Within PBEsol, GeSi2O6 (C222) (+3.6% biaxial strain in the (100) plane) is found to have a V/N of 15.2 Å³ per atom. silver chloride (P63/mmc) was studied in PBE, where its relative energy (rocksalt phase = 0) equals -4.83 meV/atom. Within r2SCAN+D3(BJ)-ATM, ordered ZnSe0.5S0.5 (P3m1) (-2% uniaxial strain along [11-20]) is found to have a static ε_r of 8.7. B6Ni20Zn3 (Fm-3m) was studied in PBE, where its largest local spin magnetic moment μ_spin equals 0.000 μ_B. 1T-platinum diselenide (P-3m1) (-2.25% biaxial strain in the (0001) plane, other dimensions held) was studied in LDA (remark: without LO-TO splitting), where its top zone-centre optical mode equals 232 cm⁻¹. Within HSE06, Cd5S2SeTe2 (R3m) (-2.25% uniaxial strain along [0001], other dimensions held) is found to have a calculated direct gap E_g,dir of 0.945 eV. HfNi4Si4Sr (C2/m) (+1.5% biaxial strain in the (010) plane) was studied in PBEsol, where its a-axis lattice constant equals 10.41 Å, its length of lattice vector b equals 3.840 Å, its lattice constant c equals 7.936 Å, its ρ equals 6.929 g/cm3, its ⟨d_NN⟩ equals 2.396 Å and its shortest Hf–neighbor distance in the first coordination shell equals 2.932 Å. Within Stillinger-Weber (force field), ordered HgS0.5Se0.5 (P3m1) (+2% uniaxial strain along [0001], other dimensions held) is found to have a lowest zone-centre optic mode frequency (negative when imaginary) of 50.01 cm⁻¹. Within LDA, O6RuSr2Ti (P4/mmm) (+3% uniaxial strain along [100]) is found to have a calculated bandgap energy of 0.00 eV. Within PBE, ordered Al2Mg0.5Zn0.5O4 (F-43m) (+2% biaxial strain in the (111) plane) is found to have a V/N of 10.0 Å³ per atom. Ho2O2Se (P-3m1) was studied in PBE, where its largest local spin magnetic moment μ_spin equals 3.813 μ_B. When it is measured, the ordered moment is 9.3 μB (for Ho, 1.5 K). Within r²SCAN, ordered Si0.5Ge0.25Sn0.25 (P-4m2) (-3% uniaxial strain along [001], other dimensions held) (remark: without LO-TO splitting) is found to have a top zone-centre optical mode of 391 cm⁻¹. ZrNb3 (Cmmm) (-1.2% biaxial strain in the (001) plane) was studied in PBEsol, where its maximum first-shell Zr–neighbour separation r_max equals 3.454 Å and its perpendicular strain ε_⊥ along the (001) normal equals 1.873 %. Within PBEsol, Si5CGe4 (Imm2) (+1.5% biaxial strain in the (001) plane, other dimensions held) (remark: without LO-TO splitting) is found to have a top zone-centre optical mode of 709 cm⁻¹. Within RPBE, SnSi9 (R3m) (remark: doubtful: it includes the strain energy of another functional's geometry) is found to have a formation energy per atom of 0.08 eV per atom. ordered Ge0.75Sn0.25 (P-4m2) (+2.4% uniaxial strain along [110]) was studied in revPBE, where its N(E) within ~0.2 eV of E_F equals 0.066 states/eV per atom. AsClMg2 (P3m1) (+1.2% biaxial strain in the (0001) plane) was studied in HSE06@PBE, where its calculated direct gap E_g,dir equals 2.079 eV. Within MS2, PtZn3Se3Te (P4/mmm) (remark: doubtful) is found to have a N(E) within ~0.2 eV of E_F of 0.238 states/eV per atom. Within PBEsol, ordered Si0.25Ge1.75Mo (Pm) (+1.5% biaxial strain in the (001) plane) is found to have a V/N of 15.6 Å³ per atom. Al4HfTaC5 (R3m) was studied in MACE-MPA-0 (machine-learned potential), where its G_H equals 117.3 GPa, its isotropic Young's modulus in the Voigt–Reuss–Hill (VRH) scheme equals 298.6 GPa, its elastic constant C11 equals 419.5 GPa, its elastic constant C12 equals 177.5 GPa, its elastic constant C13 equals 114.0 GPa and its elastic constant C33 equals 345.2 GPa. Cr3N4Nb (P4/mmm) was studied in MACE-MPA-0 (machine-learned potential), where its G_H equals 53.48 GPa, its isotropic Young's modulus in the Voigt–Reuss–Hill (VRH) scheme equals 145.2 GPa, its elastic constant C11 equals 271.2 GPa, its elastic constant C12 equals 218.4 GPa, its elastic constant C13 equals 70.45 GPa and its elastic constant C33 equals 289.1 GPa. Within PBE, rocksalt hafnium nitride is found to have a N(E) within ~0.2 eV of E_F of 0.310 states/eV per atom, a Fermi velocity averaged over the Fermi surface of 10.70 10⁵ m/s, a G_H of 158.9 GPa, an isotropic Young's modulus in the Voigt–Reuss–Hill (VRH) scheme of 399.0 GPa, an elastic constant C12 of 111.1 GPa and an elastic constant C44 of 119.5 GPa. As measured, it has a shear modulus of 202 GPa (cubic), a Young's modulus of 498 GPa (rock salt, orientation average from single-crystal elastic constants), a C12 of 119 GPa (rock salt) and a C44 of 150 GPa (rock salt). Within MACE-MPA-0 (machine-learned potential), CSi3 (P3m1) is found to have a V/N of 14.6 Å³ per atom. As3B6NP2 (P3m1) was studied in PBEsol, where its ρ equals 4.326 g/cm3, its ⟨d_NN⟩ equals 1.907 Å, its a-axis lattice constant equals 3.199 Å, its lattice constant c equals 15.83 Å and its first-shell ⟨d⟩ at the B site equals 1.960 Å.